| formula | space group | theory | result |
|---|---|---|---|
| MoCuCo | P21/m | PBEsol | elastic Debye temperature 433.3 K |
| ScIn₃AlN₅ | Imm2, no. 44 | r2SCAN | hole mass (harmonic mean over directions) 0.733 m_e; shear modulus (Hill average) 59.39 GPa; Young's modulus (Hill average) 157.8 GPa; Poisson's ratio (Hill average) 0.328; longitudinal speed of sound in a polycrystal 6.393 km/s |